Task: estimate the harmonic transition-state theory on r2SCAN+rVV10//rev-vdW-DF2 result for SiHCH₂CHCH₂_ad → SiCH₂CHCH₂_ad + H_ad on IrSi (011) (Si-terminated, axes b < a < c) (remark: the same calculation in rev-vdW-DF2 missed its lab check on barriers).
Answer: log₁₀ of the forward rate constant k$_f$ (s⁻¹) at 200 °C 7.1, log₁₀ of the forward rate constant k$_f$ (s⁻¹) at 300 °C 8.2, log₁₀ of the forward rate constant k$_f$ (s⁻¹) at 400 °C 8.9 and log10 of the reverse reaction rate per site in s⁻¹ at unit coverages and 300 °C 8.8

Q: What does harmonic transition-state theory on r2SCAN+rVV10//rev-vdW-DF2 give for the bond-breaking step MoO$_2$Cl$_2$* → MoO$_2$Cl* + chlorine adatom on molybdenum (110) with a preadsorbed NH density of 10.7 nm⁻² (1.12 nm² surface supercell) (remark: the same calculation in rev-vdW-DF2 missed its lab check on clean surfaces' barriers; the layer rearranges into a higher form than its reference, and a lower one may exist; only an estimate, as no saddle converged; may be too fast, as any rise to the separated fragments isn't counted)?
A: The log₁₀ of the forward rate constant k$_f$ (s⁻¹) at 200 °C is 4.0, the log₁₀ of the forward rate constant k$_f$ (s⁻¹) at 300 °C is 5.6, the log₁₀ of the forward rate constant k$_f$ (s⁻¹) at 400 °C is 6.8 and the common logarithm of the reaction probability per surface collision from the gas phase at 300 °C, layer blocking not included is 0.0.

Task: estimate the harmonic transition-state theory on rev-vdW-DF2 result for the reaction cyclo[CCHCHCHCHCH]* → cyclo[CCCHCHCHCH]* + H* on Si-terminated hexagonal MoSi2(10-11) (remark: this method missed its lab check on barriers).
Answer: log₁₀ of the forward rate constant k$_f$ (s⁻¹) at 200 °C 4.3, log₁₀ of the forward rate constant k$_f$ (s⁻¹) at 300 °C 5.7, log₁₀ of the forward rate constant k$_f$ (s⁻¹) at 400 °C 6.7 and log10 of the reverse reaction rate per site in s⁻¹ at unit coverages and 300 °C 1.5

Task: estimate the harmonic transition-state theory on r2SCAN+rVV10//rev-vdW-DF2 result for Ru(OH)F4(a) → RuF4(a) + OH(a) on the ruthenium (0001) surface (remark: the same calculation in rev-vdW-DF2 missed its lab check on barriers).
Answer: log₁₀ of the forward rate constant k$_f$ (s⁻¹) at 200 °C 9.0, log₁₀ of the forward rate constant k$_f$ (s⁻¹) at 300 °C 9.7, log₁₀ of the forward rate constant k$_f$ (s⁻¹) at 400 °C 10.3 and log10 of the reverse reaction rate per site in s⁻¹ at unit coverages and 300 °C 6.9

Task: estimate the harmonic transition-state theory on optB88-vdW//rev-vdW-DF2 result for cyclo[CCHCH$_2$CHCHCHCHCH]_ad + O_ad → cyclo[CCCH$_2$CHCHCHCHCH]_ad + OH_ad on the (111) surface of Cu (remark: the same calculation in rev-vdW-DF2 missed its lab check on barriers).
Answer: log10 of the forward rate constant in s⁻¹ at 200 °C, per site at unit coverages 6.4, log10 of the forward rate constant in s⁻¹ at 300 °C, per site at unit coverages 7.6, log10 of the forward rate constant in s⁻¹ at 400 °C, per site at unit coverages 8.5 and log10 of the reverse reaction rate per site in s⁻¹ at unit coverages and 300 °C 4.5

Q: What does harmonic transition-state theory on r2SCAN+rVV10//rev-vdW-DF2 give for *Rh(CH$_2$CHCH$_2$)(CO)$_2$ + *O → *Rh(CH$_2$CHCH$_2$)(CO) + *CO$_2$ on Rh(111) (remark: the same calculation in rev-vdW-DF2 missed its lab check on barriers; the path may rise further; only an estimate, as no saddle converged; the slab's lower magnetic state isn't used)?
A: The log10 of the forward rate constant in s⁻¹ at 200 °C, per site at unit coverages is -6.4, the log10 of the forward rate constant in s⁻¹ at 300 °C, per site at unit coverages is -3.0, the log10 of the forward rate constant in s⁻¹ at 400 °C, per site at unit coverages is -0.6 and the log10 of the reverse reaction rate per site in s⁻¹ at unit coverages and 300 °C is 3.6.

Q: What does harmonic transition-state theory on r2SCAN+rVV10//rev-vdW-DF2 give for the surface reaction IrH(PF$_3$)$_2$_ads → IrH(PF$_3$)_ads + PF$_3$_ads at the Al/Ir-terminated (110) surface of IrAl (remark: the same calculation in rev-vdW-DF2 missed its lab check on barriers; only an estimate, as no saddle converged)?
A: The log₁₀ of the forward rate constant k$_f$ (s⁻¹) at 200 °C is 2.1, the log₁₀ of the forward rate constant k$_f$ (s⁻¹) at 300 °C is 3.9, the log₁₀ of the forward rate constant k$_f$ (s⁻¹) at 400 °C is 5.2 and the log10 of the reverse reaction rate per site in s⁻¹ at unit coverages and 300 °C is -0.8.

Q: What does harmonic transition-state theory on RPBE//rev-vdW-DF2 give for the reaction dmap* + NH3* → Hdmap* + NH2* on Ni(111) (Hdmap: 1-dimethylamino-2-propanol, dmap: 1-dimethylamino-2-propoxide)?
A: The log10 of the forward rate constant in s⁻¹ at 200 °C, per site at unit coverages is 0.5, the log10 of the forward rate constant in s⁻¹ at 300 °C, per site at unit coverages is 2.5, the log10 of the forward rate constant in s⁻¹ at 400 °C, per site at unit coverages is 3.9 and the log10 of the reverse reaction rate per site in s⁻¹ at unit coverages and 300 °C is 7.7.

Q: What does harmonic transition-state theory on r2SCAN+rVV10//rev-vdW-DF2 give for *RuHCl(CO)$_3$ → *RuCl(CO)$_3$ + *H on RuAl(100) (Al-terminated) (remark: the same calculation in rev-vdW-DF2 missed its lab check on barriers; the barrier may be too low, as DFT didn't follow the whole path)?
A: The log₁₀ of the forward rate constant k$_f$ (s⁻¹) at 200 °C is 5.2, the log₁₀ of the forward rate constant k$_f$ (s⁻¹) at 300 °C is 6.5, the log₁₀ of the forward rate constant k$_f$ (s⁻¹) at 400 °C is 7.5 and the log10 of the reverse reaction rate per site in s⁻¹ at unit coverages and 300 °C is 6.6.

Task: estimate the harmonic transition-state theory on optB88-vdW//rev-vdW-DF2 result for the reaction Al(C2H5)3Cl* → Al(C2H5)3* + Cl* on Al/Ni-terminated NiAl(110) (remark: the same calculation in rev-vdW-DF2 missed its lab check on barriers; only an estimate, as no saddle converged).
Answer: log₁₀ of the forward rate constant k$_f$ (s⁻¹) at 200 °C 9.2, log₁₀ of the forward rate constant k$_f$ (s⁻¹) at 300 °C 10.0, log₁₀ of the forward rate constant k$_f$ (s⁻¹) at 400 °C 10.6 and log10 of the reverse reaction rate per site in s⁻¹ at unit coverages and 300 °C 9.6

Task: estimate the harmonic transition-state theory on rev-vdW-DF2 result for the reaction Cu(hfac)(vtms)* → Cu(vtms)* + hfac* on Al-terminated θ-CuAl2(001) precovered with 15.9 Al per nm² (1.83 nm² cell, hfac: hexafluoroacetylacetonate, vtms: vinyltrimethylsilane, SiC5H12) (remark: this method missed its lab check on clean surfaces' barriers; the surface itself rearranges; a bond is so stretched that an adsorbate may be little more than its pieces; an adsorbed state may be short-lived; it may split as it lands; the saddle has no imaginary mode on a rigid slab; may be too fast, as any rise to the separated fragments isn't counted).
Answer: log₁₀ of the forward rate constant k$_f$ (s⁻¹) at 200 °C 12.1, log₁₀ of the forward rate constant k$_f$ (s⁻¹) at 300 °C 12.2 and log₁₀ of the forward rate constant k$_f$ (s⁻¹) at 400 °C 12.3

Q: What does harmonic transition-state theory on RPBE//rev-vdW-DF2 give for the reaction 2 NH2* → NH3* + NH* on N-terminated ε-TaN(10-11)?
A: The log10 of the forward rate constant in s⁻¹ at 200 °C, per site at unit coverages is -0.4, the log10 of the forward rate constant in s⁻¹ at 300 °C, per site at unit coverages is 2.0, the log10 of the forward rate constant in s⁻¹ at 400 °C, per site at unit coverages is 3.6 and the log10 of the reverse reaction rate per site in s⁻¹ at unit coverages and 300 °C is 5.1.

Q: What does harmonic transition-state theory on r2SCAN+rVV10//rev-vdW-DF2 give for *AlH$_2$F → *AlH$_2$ + *F on Al$_3$Ta(110) (Al-terminated) (remark: the same calculation in rev-vdW-DF2 missed its lab check on barriers)?
A: The log₁₀ of the forward rate constant k$_f$ (s⁻¹) at 200 °C is 5.6, the log₁₀ of the forward rate constant k$_f$ (s⁻¹) at 300 °C is 6.9, the log₁₀ of the forward rate constant k$_f$ (s⁻¹) at 400 °C is 7.9, the log10 of the reverse reaction rate per site in s⁻¹ at unit coverages and 300 °C is 12.7 and the log10 of the reaction probability per gas-surface collision at 300 °C is 0.0.

Task: estimate the harmonic transition-state theory on r2SCAN+rVV10//rev-vdW-DF2 result for the reaction Ti(NH2)(HF)F* → Ti(NH2)F* + HF* on N/Ti-terminated TiN(100) (remark: the same calculation in rev-vdW-DF2 missed its lab check on barriers; freeing the products takes more than this barrier; a reactant or product has no intact minimum).
Answer: log₁₀ of the forward rate constant k$_f$ (s⁻¹) at 200 °C 10.1, log₁₀ of the forward rate constant k$_f$ (s⁻¹) at 300 °C 10.6 and log₁₀ of the forward rate constant k$_f$ (s⁻¹) at 400 °C 10.9

Task: estimate the harmonic transition-state theory on RPBE//rev-vdW-DF2 result for the reaction NCCN* → 2 CN* on Ir(211).
Answer: log₁₀ of the forward rate constant k$_f$ (s⁻¹) at 200 °C 9.2, log₁₀ of the forward rate constant k$_f$ (s⁻¹) at 300 °C 10.0, log₁₀ of the forward rate constant k$_f$ (s⁻¹) at 400 °C 10.6 and log10 of the reverse reaction rate per site in s⁻¹ at unit coverages and 300 °C 1.7

Task: estimate the harmonic transition-state theory on rev-vdW-DF2 result for SiFI3* ⟶ SiI3* + F* at the Si-terminated (011) facet of RhSi (MnP structure type, lattice constants b < a < c) (remark: this method missed its lab check on barriers; the path may rise further; only an estimate, as no saddle converged; a reactant or product has no intact minimum; further bonds break past the saddle).
Answer: log₁₀ of the forward rate constant k$_f$ (s⁻¹) at 200 °C 9.0, log₁₀ of the forward rate constant k$_f$ (s⁻¹) at 300 °C 9.6, log₁₀ of the forward rate constant k$_f$ (s⁻¹) at 400 °C 10.1 and log10 of the reaction probability per gas-surface collision at 300 °C -0.4

Task: estimate the harmonic transition-state theory on optB88-vdW//rev-vdW-DF2 result for the formation of SiH$_3$* and an adsorbed hydrogen atom from SiH$_4$* on silicon-terminated C49-type TiSi$_2$(021) (Miller indices for a < c < b) (remark: the same calculation in rev-vdW-DF2 missed its lab check on barriers).
Answer: log₁₀ of the forward rate constant k$_f$ (s⁻¹) at 200 °C 11.3, log₁₀ of the forward rate constant k$_f$ (s⁻¹) at 300 °C 11.5, log₁₀ of the forward rate constant k$_f$ (s⁻¹) at 400 °C 11.6, log10 of the reverse reaction rate per site in s⁻¹ at unit coverages and 300 °C 2.8 and log10 of the reaction probability per gas-surface collision at 300 °C -1.9

Task: estimate the harmonic transition-state theory on RPBE//rev-vdW-DF2 result for the reaction SiH2I* → SiHI* + H* on Si-terminated ZrSi2(021) (axes c < a < b).
Answer: log₁₀ of the forward rate constant k$_f$ (s⁻¹) at 200 °C 8.0, log₁₀ of the forward rate constant k$_f$ (s⁻¹) at 300 °C 8.8, log₁₀ of the forward rate constant k$_f$ (s⁻¹) at 400 °C 9.4 and log10 of the reverse reaction rate per site in s⁻¹ at unit coverages and 300 °C 5.4

Q: What does harmonic transition-state theory on rev-vdW-DF2 give for the reaction CCN* → C2* + N* on Si-terminated PtSi(011) (axes b < a < c) (remark: this method missed its lab check on barriers; the surface itself rearranges)?
A: The log₁₀ of the forward rate constant k$_f$ (s⁻¹) at 200 °C is -19.6, the log₁₀ of the forward rate constant k$_f$ (s⁻¹) at 300 °C is -13.9, the log₁₀ of the forward rate constant k$_f$ (s⁻¹) at 400 °C is -9.8 and the log10 of the reverse reaction rate per site in s⁻¹ at unit coverages and 300 °C is 2.2.

Q: What does harmonic transition-state theory on rev-vdW-DF2 give for the surface reaction Al(C$_2$H$_5$)F$_2$_ads → AlF$_2$_ads + C$_2$H$_5$_ads at the Al/Co-terminated (110) surface of CoAl (remark: this method missed its lab check on barriers; an earlier saddle may be higher; no saddle was found on the path)?
A: The log₁₀ of the forward rate constant k$_f$ (s⁻¹) at 200 °C is 11.5, the log₁₀ of the forward rate constant k$_f$ (s⁻¹) at 300 °C is 11.8, the log₁₀ of the forward rate constant k$_f$ (s⁻¹) at 400 °C is 12.0, the log10 of the reverse reaction rate per site in s⁻¹ at unit coverages and 300 °C is 9.1 and the log10 of the reaction probability per gas-surface collision at 300 °C is 0.0.

Q: What does harmonic transition-state theory on RPBE//rev-vdW-DF2 give for the reaction SiH2Cl2* → SiH2Cl* + Cl* on Si-terminated TiSi(210) (axes b < c < a) (remark: it probably has a faster way to split)?
A: The log₁₀ of the forward rate constant k$_f$ (s⁻¹) at 200 °C is 12.3, the log₁₀ of the forward rate constant k$_f$ (s⁻¹) at 300 °C is 12.4, the log₁₀ of the forward rate constant k$_f$ (s⁻¹) at 400 °C is 12.4, the log10 of the reverse reaction rate per site in s⁻¹ at unit coverages and 300 °C is 8.3 and the log10 of the reaction probability per gas-surface collision at 300 °C is -1.6.

Task: estimate the harmonic transition-state theory on optB88-vdW//rev-vdW-DF2 result for the reaction SiH2Cl2* → SiH2Cl* + Cl* on Si-terminated HfSi(210) (axes b < c < a) (remark: the same calculation in rev-vdW-DF2 missed its lab check on barriers; it probably has a faster way to split).
Answer: log₁₀ of the forward rate constant k$_f$ (s⁻¹) at 200 °C 10.3, log₁₀ of the forward rate constant k$_f$ (s⁻¹) at 300 °C 10.7, log₁₀ of the forward rate constant k$_f$ (s⁻¹) at 400 °C 10.9, log10 of the reverse reaction rate per site in s⁻¹ at unit coverages and 300 °C 5.0 and log10 of the reaction probability per gas-surface collision at 300 °C 0.0

Q: What does harmonic transition-state theory on rev-vdW-DF2 give for the surface step SiH$_4$* + Br* ⟶ SiH$_3$* + HBr* on TaSi$_2$(10-12) terminated by Si (remark: this method missed its lab check on barriers; only an estimate, as no saddle converged)?
A: The log10 of the forward rate constant in s⁻¹ at 200 °C, per site at unit coverages is -2.2, the log10 of the forward rate constant in s⁻¹ at 300 °C, per site at unit coverages is 0.6, the log10 of the forward rate constant in s⁻¹ at 400 °C, per site at unit coverages is 2.6 and the log10 of the reverse reaction rate per site in s⁻¹ at unit coverages and 300 °C is 8.9.

Task: estimate the harmonic transition-state theory on r2SCAN+rVV10//rev-vdW-DF2 result for the reaction CHCHCHCHCHC* → CHCHCHCHC* + CH* on Al-terminated γ-TiAl(110) (remark: the same calculation in rev-vdW-DF2 missed its lab check on barriers; the slab's lower magnetic state isn't used).
Answer: log₁₀ of the forward rate constant k$_f$ (s⁻¹) at 200 °C 6.5, log₁₀ of the forward rate constant k$_f$ (s⁻¹) at 300 °C 7.6, log₁₀ of the forward rate constant k$_f$ (s⁻¹) at 400 °C 8.4 and log10 of the reverse reaction rate per site in s⁻¹ at unit coverages and 300 °C -1.5

Q: What does harmonic transition-state theory on RPBE//rev-vdW-DF2 give for the reaction MoH(NH3)Cp2* → MoH(NH2)Cp2* + H* on Mo/N-terminated β-Mo2N(001)?
A: The log₁₀ of the forward rate constant k$_f$ (s⁻¹) at 200 °C is 2.8, the log₁₀ of the forward rate constant k$_f$ (s⁻¹) at 300 °C is 4.4, the log₁₀ of the forward rate constant k$_f$ (s⁻¹) at 400 °C is 5.5 and the log10 of the reverse reaction rate per site in s⁻¹ at unit coverages and 300 °C is -4.9.

Q: What does harmonic transition-state theory on r2SCAN+rVV10//rev-vdW-DF2 give for CH$_3$CH$_2$NHCH$_3$* dissociation to CH$_3$CHNHCH$_3$* + H* on Ni-terminated δ-Ni$_2$Si(100) (cell axes ordered b < a < c) (remark: the same calculation in rev-vdW-DF2 missed its lab check on barriers)?
A: The log₁₀ of the forward rate constant k$_f$ (s⁻¹) at 200 °C is 2.5, the log₁₀ of the forward rate constant k$_f$ (s⁻¹) at 300 °C is 4.4, the log₁₀ of the forward rate constant k$_f$ (s⁻¹) at 400 °C is 5.7, the log10 of the reverse reaction rate per site in s⁻¹ at unit coverages and 300 °C is 7.7 and the log10 of the reaction probability per gas-surface collision at 300 °C is 0.0.

Q: What does harmonic transition-state theory on optB88-vdW//rev-vdW-DF2 give for the reaction COH* → CO* + H* on Si-terminated CoSi2(111) (remark: the same calculation in rev-vdW-DF2 missed its lab check on barriers)?
A: The log₁₀ of the forward rate constant k$_f$ (s⁻¹) at 200 °C is 8.8, the log₁₀ of the forward rate constant k$_f$ (s⁻¹) at 300 °C is 9.6, the log₁₀ of the forward rate constant k$_f$ (s⁻¹) at 400 °C is 10.1 and the log10 of the reverse reaction rate per site in s⁻¹ at unit coverages and 300 °C is -3.9.

Q: What does harmonic transition-state theory on optB88-vdW//rev-vdW-DF2 give for SiBrCH$_3$* → CH$_3$* + SiBr* on Si-terminated Mo$_3$Si(110) (remark: the same calculation in rev-vdW-DF2 missed its lab check on barriers)?
A: The log₁₀ of the forward rate constant k$_f$ (s⁻¹) at 200 °C is -2.0, the log₁₀ of the forward rate constant k$_f$ (s⁻¹) at 300 °C is 0.5, the log₁₀ of the forward rate constant k$_f$ (s⁻¹) at 400 °C is 2.3 and the log10 of the reverse reaction rate per site in s⁻¹ at unit coverages and 300 °C is 2.7.

Task: estimate the harmonic transition-state theory on RPBE//rev-vdW-DF2 result for *CH$_3$CH(CH$_3$)O → *CH$_3$CHCH$_3$ + *O on Al$_3$Ti(110) (Al-terminated) (remark: the barrier may be too low, as DFT didn't follow the whole path).
Answer: log₁₀ of the forward rate constant k$_f$ (s⁻¹) at 200 °C 4.5, log₁₀ of the forward rate constant k$_f$ (s⁻¹) at 300 °C 6.1, log₁₀ of the forward rate constant k$_f$ (s⁻¹) at 400 °C 7.2 and log10 of the reverse reaction rate per site in s⁻¹ at unit coverages and 300 °C 0.5

Q: What does harmonic transition-state theory on optB88-vdW//rev-vdW-DF2 give for the reaction CH$_2$NC* → CH$_2$* + CN* on Ru/Si-terminated CsCl-type RuSi(110) (remark: the same calculation in rev-vdW-DF2 missed its lab check on barriers)?
A: The log₁₀ of the forward rate constant k$_f$ (s⁻¹) at 200 °C is 5.0, the log₁₀ of the forward rate constant k$_f$ (s⁻¹) at 300 °C is 6.5, the log₁₀ of the forward rate constant k$_f$ (s⁻¹) at 400 °C is 7.6 and the log10 of the reverse reaction rate per site in s⁻¹ at unit coverages and 300 °C is 7.5.

Task: estimate the harmonic transition-state theory on rev-vdW-DF2 result for the reaction C2* → 2 C* on Ni/Si-terminated NiSi(010) (axes b < a < c) (remark: this method missed its lab check on barriers; the surface itself rearranges).
Answer: log₁₀ of the forward rate constant k$_f$ (s⁻¹) at 200 °C -1.0, log₁₀ of the forward rate constant k$_f$ (s⁻¹) at 300 °C 1.4, log₁₀ of the forward rate constant k$_f$ (s⁻¹) at 400 °C 3.1 and log10 of the reverse reaction rate per site in s⁻¹ at unit coverages and 300 °C 1.1

Q: What does harmonic transition-state theory on rev-vdW-DF2 give for the dissociation of adsorbed HI into adsorbed H and I on Al/Rh-terminated RhAl(110) (remark: this method missed its lab check on barriers; the saddle is mainly another motion than the bond's breaking)?
A: The log₁₀ of the forward rate constant k$_f$ (s⁻¹) at 200 °C is 12.2, the log₁₀ of the forward rate constant k$_f$ (s⁻¹) at 300 °C is 12.2, the log₁₀ of the forward rate constant k$_f$ (s⁻¹) at 400 °C is 12.2, the log10 of the reverse reaction rate per site in s⁻¹ at unit coverages and 300 °C is -3.5 and the log10 of the reaction probability per gas-surface collision at 300 °C is 0.0.